DFT results

Sc2Ba3O6 in I4/mmm, #139 | r2SCAN | average volume per atom 16.8 Å3/atom
Lu3Al in Pm-3m | PBEsol (remark: without LO-TO splitting) | top zone-centre optical mode 205 cm⁻¹
BiCdSbTe in R3m, #160 | r2SCAN | softest optical mode frequency at q = 0 (negative if unstable) 17.39 cm⁻¹
Au5Sc in F-43m, #216 | PBEsol | νH 0.381 | longitudinal sound speed in the polycrystalline material 3.603 km s⁻¹ | polycrystalline transverse sound velocity 1.583 km s⁻¹ | Debye temperature from elastic constants 201.8 K
CoTeI in Pmmn, #59 | LDA | density of states within about 0.2 eV of the Fermi energy 0.538 states/eV per atom
Ti3ZrHf2N6 in C2/m, #12 | r2SCAN+rVV10 | density of states within about 0.4 eV of the Fermi energy 0.381 states/eV per atom | ΔE_mix vs. R-3m HfTiN2 and R-3m ZrTiN2 -0.082 meV/atom
Ag2GeTe3 in Imm2, #44 | r2SCAN | density of states within about 0.2 eV of the Fermi energy 0.186 states/eV per atom
Al3PBi2 in P3m1, #156 | PET-OMAD-S (machine-learned potential) | Voigt–Reuss–Hill shear modulus 22.75 GPa | Young's modulus E in the Hill approximation 59.34 GPa | c11 80.81 GPa | c12 35.89 GPa | c13 30.72 GPa | c33 98.88 GPa
TiTaSi4 in Amm2, #38 | r2SCAN | average volume per atom 14.5 Å3/atom
InGa3As4 in P-4m2 | HSE06 | theoretical Eg 0.99 eV [experiment: In0.25Ga0.75As (alloy, F-43m): band gap = 1.18 eV (film, strained on GaAs, optical measurement)]
BiIn2SbSe4 in P2/m, #10, ε_biax = +1.6% in the (001) plane, all other strains zero | PET-OMAD-S (machine-learned potential) | softest optical mode frequency at q = 0 (negative if unstable) 26.62 cm⁻¹
In4PN3 in P-43m, #215 | PBEsol | ω_max(Γ) of the simulation cell 488.1 cm⁻¹ | ΔE_mix vs. F-43m InP and F-43m InN 122.9 meV/atom